First-principles data

With HSE06 on r2SCAN geometries, we obtain for an In atom (bonded to 6 O at 2.12 to 2.22 Å) in amorphous In-Ga-Zn-O (In:Ga:Zn = 10:1:1) (pristine, quenched model 7) (remark: such values missed their lab check, which had only other elements; a learned potential made the glass) a quadrupole coupling constant C_Q of ¹¹⁵In of 76 MHz.

Calculations on a Zn atom (with a share of the trapped electrons; neighbours O at 1.93, 2.00 and 2.20 Å; nearest metal In at 2.53 Å; 2.84 Å from the defect) at an O vacancy holding one H (charge -1; as H on metal; the missing O was bonded to 2 In and 2 Zn; nearest metals Zn at 2.1 Å, In at 2.2 Å, In at 2.3 Å, Zn at 2.8 Å and Zn at 3.0 Å) in amorphous In-Zn oxide (In:Zn = 1:3) with HSE06 ΔSCF on r2SCAN geometries (remark: not checked against measurements; a learned potential made the glass; it may ionize in a larger cell; metals trap two of the electrons, and in HSE06 such forms are almost never as stable as charge +1; without the cell's charged background, about 0.2 eV higher per unit of positive charge) yield a Zn 2p core-level binding energy shift relative to the Zn average in the defect-free film of 0.20 eV.

With PBEsol on r2SCAN geometries, we obtain for the Ca$_{\mathrm{Ta}}$ defect in hexagonal tantalum disilicide (TaSi$_{2}$) (P6$_{2}$22, #180) (chemical potentials bounded by the elemental phases or spontaneous vacancy formation, competing compounds not considered) (remark: not checked against measurements) a Ca impurity formation energy in the Ta-rich limit, referenced to bulk Ca of 2.64 eV and a Ca impurity formation energy in the Si-rich limit, referenced to bulk Ca of 0.89 eV.

Calculations on the band of the rock of CH3 bonded to N (the 3rd highest in wavenumber of 4 such; 5 modes per cell) at the reacting site after the step O-SiMe3* + SiH(NMe2)3 → O-SiH(NMe2)2* + SiMe3(NMe2) (earlier: SiMe3(NMe2) binds at O-H and loses NMe2 as HNMe2) on α-cristobalite SiO2(101) with 4.9 single silanols per nm² (1.6 nm² cell) with r2SCAN+rVV10 (remark: such values missed their lab check in r2SCAN+rVV10; the product may have lower forms) yield a position of the band's lowest-lying mode in the harmonic approximation of 1089 cm⁻¹, a harmonic wavenumber of the highest mode in the band of 1183 cm⁻¹, a harmonic vibrational frequency for an electric field normal to the surface of 1132 cm⁻¹ and a harmonic wavenumber for an electric field parallel to the surface of 1139 cm⁻¹.